Computed values

With r²SCAN ΔSCF on r²SCAN+rVV10 geometries, we obtain for an N atom (bonded to 2 C and Sn; accepting an H bond from O) of intact adsorbed Sn(NMe2)4 on amorphous InGaZnO4 with 6.9 OH per nm² (coverage 0.86 per nm²) (remark: its lab check passed, but had no case like this; one small patch, and a learned potential made the glass; the surface is metastable, as it has a lower form; at best metastable, as a reacted form is lower) a N 1s core-level binding energy (CLBE, from the surface's pre-adsorption vacuum level, aligned to one measured peak) of 403.50 eV.
With r²SCAN ΔSCF on r²SCAN+rVV10 geometries, we obtain for a surface Mo atom (bonded to 10 Mo, and to Cl of the adsorbate; level with the adsorbate-free surface's top heavy atom; one of 2 alike) beside reacted AlMe2Cl (split into C2H6Al (on Mo) and Cl (on Mo)) on clean Mo(110) surface (coverage 0.89 × 10¹⁴ cm⁻²) (remark: its lab check passed, but had no case like this; other products may be lower) an EB(Mo 3d5/2) (EF = 0, calibrated to one experimental line) of 227.73 eV, a Mo 3d5/2 relative binding energy (substrate line set to zero) of -0.16 eV, a Mo 3d5/2 XPS shift due to initial-state effects, measured from the substrate's own peak of 0.01 eV and a final-state (screening) contribution to the Mo 3d5/2 binding energy shift from the substrate line of -0.17 eV.
With rev-vdW-DF2, we obtain for the band of the Si-O stretch of O bonded to Mo and Si (one mode per cell) at the reacting site after the step O-H* + Mo(NtBu)2(NMe2)2 → O-Mo(NtBu)2(NMe2)* + HNMe2 on α-cristobalite SiO2(101) surface with 4.9 single silanol groups per nm² (lateral cell size 1.6 nm²) (remark: not checked against measurements; the product may have lower forms) an integrated IR absorption intensity per cell, polarised along the surface normal of 140 km/mol.
With r²SCAN ΔSCF on r²SCAN+rVV10 geometries, we obtain for a Mg atom (bonded to 6 C, and to 3 Rh of the surface) of intact adsorbed MgCp2 on clean Rh(111) surface (coverage 1.01 × 10¹⁴ cm⁻²) (remark: not checked against measurements; partly dissociated, with a bond stretched by over 18%; at best metastable, as a reacted form is lower) a core-level Mg 2p3/2 binding-energy shift (relative to Mg bonded to 10 C in gaseous MgCp2, after adding the adsorbate-free surface's work function) of -1.57 eV, an initial-state part of the Mg 2p3/2 shift (relative to Mg bonded to 10 C in gaseous MgCp2, after adding the adsorbate-free surface's work function) of 1.15 eV and a final-state (screening) part of the Mg 2p3/2 shift (relative to Mg bonded to 10 C in gaseous MgCp2, after adding the adsorbate-free surface's work function) of -2.72 eV.
Calculations on a freestanding (011)-oriented ZrO2 thin film 8 cation layers thick, cut from the ferroelectric orthorhombic Pca2_1 phase (bulk P ∥ c, 1×2 cell, 3 × [OH⁻(ads) on the +P face, H⁺(ads) on the −P face] per 76 Å² cell) with r²SCAN+rVV10 (remark: not checked against measurements; it may have no barrier to the lower form; only metastable) yield an ECN of cation layer 7 from the P+ surface of 6.5 and an ECN of cation layer 8 from the P+ surface of 5.3.
With rev-vdW-DF2, we obtain for the Br adatom defect in free-standing monolayer MoS2 (2H phase) (remark: not checked against measurements) an E_f(q = 0), referenced to bulk Br of 0.73 eV.
With r²SCAN ΔSCF on r²SCAN+rVV10 geometries, we obtain for a C atom (in C5H13O2Si; bonded to 2 H, C and Si) of the adsorbed product of the step O-H* + Si(nPr)(OMe)3 → O-Si(nPr)(OMe)2* + MeOH on hydroxylated monoclinic HfO2(-111) surface (2.3 terminal OH/nm², 2.3 bridging OH/nm²) (coverage 0.76 × 10¹⁴ cm⁻²) (remark: its lab check passed, but had no case like this; the product may have lower forms) a C 1s core-level binding energy (CLBE, from the surface's pre-adsorption vacuum level, aligned to one measured peak) of 288.79 eV.
Calculations on hydrogen loss from adsorbed NH3 (NH3* → NH2* + H*) on the Ni/Si-terminated NiSi(010) slab with bulk axes b < a < c with optB88-vdW//rev-vdW-DF2 (remark: the same calculation in rev-vdW-DF2 missed its lab check) yield an activation barrier relative to the adsorbed reactant of 0.61 eV and an apparent activation energy relative to the gas-phase reactant of -0.47 eV.